DFT results

Compound & Space group & Functional & Volume-normalized absorption cross section of a small nanosphere in water (400–700 nm) [μm²/μm³] & Volume-normalized absorption cross section of a small nanosphere in water (700–1350 nm) [μm²/μm³] \\
\hline
tetragonal MgPdAu$_2$ & I$\bar{4}$m2 & DFT-r2SCAN & 23 & 4.2 \\